ScU3Cu8Si8 (space group I4mm), +4.5% biaxial strain in the (001) plane
functional: hybrid DFT (HSE06)
density of states within about 0.4 eV of the Fermi level: 0.286 states/eV per atom
spin polarisation near the Fermi level: 17.04 %
largest spin moment on one atom: 2.106 μB

NbP6O12 (space group R-3), +2.4% biaxial strain in the (0001) plane, other dimensions held
functional: rev-vdW-DF2
density of states within about 0.4 eV of the Fermi level: 0.286 states/eV per atom
energy relative to the unstrained cell: 1.070 meV/atom
mean in-plane stress, positive in tension: 0.763 GPa

β-tungsten oxide (W10O29), [001], [010] shear strain component = +2.4%
functional: DFT (r2SCAN)
density of states within about 0.4 eV of the Fermi level: 0.110 states/eV per atom
shear stress: 1.470 GPa

Ti6Nb3FeRu2 (space group Cmmm), -3% uniaxial strain along [100]
functional: hybrid DFT (HSE06)
density of states within about 0.4 eV of the Fermi level: 0.555 states/eV per atom
energy relative to the unstrained cell: 6.040 meV/atom
uniaxial stress, positive in tension: -4.592 GPa

NbW3Se8 (space group Pmm2)
functional: optPBE-vdW
density of states within about 0.4 eV of the Fermi level: 0.323 states/eV per atom

MnSn2 (space group I4/mcm), parallel spin alignment
functional: AM05
density of states within about 0.4 eV of the Fermi level: 0.626 states/eV per atom
spin polarisation near the Fermi level: -26.60 %
largest spin moment on one atom: 2.126 μB
expt.: MnSn2 (tetragonal, I4/mcm): ordered moment = 2.3 μB (for Mn, neutron diffraction)

Sn4Si3 (space group R3m), +1% biaxial strain parallel to (0001)
functional: DFT (r2SCAN)
density of states within about 0.4 eV of the Fermi level: 0.082 states/eV per atom
energy relative to the unstrained cell: 2.111 meV/atom
mean in-plane stress, positive in tension: 1.185 GPa

Sc8Cd3Ag (space group C2/m), [010], [100] shear strain component = +3.38%
functional: mBEEF
density of states within about 0.4 eV of the Fermi level: 1.298 states/eV per atom

LaPdZn (space group Pnma)
functional: optB88-vdW
density of states within about 0.4 eV of the Fermi level: 0.678 states/eV per atom

Ru5Ni2Sn4 (space group P3m1)
functional: DFT (PBEsol)
density of states within about 0.4 eV of the Fermi level: 0.873 states/eV per atom
spin polarisation near the Fermi level: -4.90 %
largest spin moment on one atom: 0.610 μB

La2Fe17 (space group R-3m), (0001) in-plane biaxial strain of +2%, no out-of-plane cell relaxation
functional: DFT (r2SCAN)
density of states within about 0.4 eV of the Fermi level: 0.698 states/eV per atom
spin polarisation near the Fermi level: -58.87 %
largest spin moment on one atom: 2.769 μB

VCo3 (space group P63/mmc), (0001) in-plane biaxial strain of +3%, no out-of-plane cell relaxation
functional: DFT (PBEsol)
density of states within about 0.4 eV of the Fermi level: 1.133 states/eV per atom
energy relative to the unstrained cell: 36.93 meV/atom
mean in-plane stress, positive in tension: 17.43 GPa